Simulation summary

Within r²SCAN+rVV10, Co2Pd3 (R-3m) is found to have a density of states within about 0.4 eV of the Fermi energy of 1.010 states/eV per atom, a spin polarization near the Fermi level of -55.37 % and a maximum site-projected spin moment of 2.111 Bohr magnetons. Within GAM, a neutral vacancy on the vanadium sublattice (v(V)) in Sr3VN3 (Cmcm) (28-atom supercell, elemental reference states) (remark: doubtful: it includes the strain energy of another functional's geometry) is found to have a ΔEf of 5.67 eV. Within hybrid DFT (HSE06), sodium fluorotitanate (Na2TiF6) (P-31m) is found to have a median optical transition energy of 11.42 eV. Within hybrid DFT (HSE06), substitutional Sr on the Mg site (SrMg) in MgBeSn2As4 (I-4) (substitution level 1/4) is found to have a calculated maximum bandgap in the neighbourhood of the Fermi energy of 1.036 eV and a calculated occupied-unoccupied gap of 1.036 eV. Ti3Zn (Pm-3m) was studied in MACE-MPA-0 (machine-learned potential), where its average volume per atom equals 16.2 Å^3/atom. Within DFT (LDA), a (001) slab of Ta3Au2 (I4/mmm) (thickness t = 22.8 Å) is found to have a vacuum work function of 5.22 eV. Within SevenNet-0 (machine-learned potential), FeRh5Ga4 (P4/mmm) is found to have a formation energy from the elements of -0.60 eV/atom. A neutral vacancy on the Ge sublattice (VGe) in TiNi6Ge (P4/mmm) (32-atom supercell, elemental reference states) was studied in MS-B86bl (remark: doubtful: it includes the strain energy of another functional's geometry), where its ΔEf equals 3.11 eV. A (100) slab of YAu2Ga2 (P4/nmm) (thickness t = 8.5 Å) was studied in DFT (PBEsol), where its calculated VBM–CBM gap equals 0.00 eV. Within MVS, Ta substituting for Fe in hcp Fe (P63/mmc) (1 in 36) is found to have a density of states within about 0.4 eV of the Fermi energy of 1.082 states/eV per atom, a spin polarization near the Fermi level of -71.98 %, a total magnetic moment per cell of 97.4 Bohr magnetons and a maximum site-projected spin moment of 2.944 Bohr magnetons. Within DFT (PBEsol), CuMnTe2 (P-4m2) is found to have a formation energy from the elements of 0.03 eV/atom. Within hybrid DFT (HSE06), substitutional Sb on the Bi site (SbBi) in BiInMn2O6 (R3) (substitution level 1/4) is found to have a calculated maximum bandgap in the neighbourhood of the Fermi energy of 2.199 eV, a calculated occupied-unoccupied gap of 2.199 eV, a total magnetic moment per cell of 34 Bohr magnetons and a maximum site-projected spin moment of 4.342 Bohr magnetons. MgZnSiO4 (Cm) was studied in DFT (PBEsol), where its calculated VBM–CBM gap equals 2.34 eV. Pt substituting for Fe in LiLa2FeO6 (R-3) (1 in 4) was studied in DFT (PBEsol) (remark: not the ground state), where its substitution energy equals 3.07 eV. Substitutional Re on the W site (ReW) in HfWSi (Pnma) (substitution level 1/8) was studied in hybrid DFT (HSE06), where its density of states within about 0.4 eV of the Fermi energy equals 0.344 states/eV per atom. Within DFT (r2SCAN), a (100) slab of BaAu4As2 (C2/m) (thickness t = 12.0 Å) is found to have a surface energy per unit area of 0.62 J/m^2. The (110) surface of VRhNiZn (P4mm) (7.7 Å film) was studied in DFT (r2SCAN), where its vacuum work function equals 4.83 eV. The (001) surface of LaCrS3 (Pnma) (6.5 Å film) was studied in DFT (r2SCAN), where its surface energy per unit area equals 0.87 J/m^2. A neutral Mg vacancy in MgSc2Sn2 (P4/mbm) (30-atom cell, from the pure elements) was studied in DFT (r2SCAN), where its ΔEf equals 1.35 eV. NaCaCrH6 (F-43m) was studied in PBEsol+DMFT, where its maximum PM-phase persistent d-shell moment equals 3.229 Bohr magnetons and its largest instantaneous d-shell moment m_inst equals 3.409 Bohr magnetons. Within AM05, substitutional Si on the Ga site (SiGa) in CaMg5Ga2 (Immm) (substitution level 1/6) is found to have a density of states within about 0.4 eV of the Fermi energy of 0.381 states/eV per atom. Within DFT (LDA), the (110) surface of CsCl-type LaTl (Pm-3m) (5.5 Å film) is found to have a density of states within about 0.2 eV of the Fermi energy of 1.036 states/eV per atom. Within DFT (PBEsol), a (100) slab of Cs2CuBrCl6 (I4/mmm) (thickness t = 15.0 Å) is found to have an ionization potential (IP) of 6.63 eV. Within DFT (PBEsol), a (100) slab of SrPd2Si2 (I4/mmm) (thickness t = 8.5 Å) is found to have a surface energy per unit area of 1.17 J/m^2.